First-principles data

Ge1 O2 [Fm3̄m] | DFT-r2SCAN | ΔE (vs. Pa3̄ phase): 545.6 meV atom⁻¹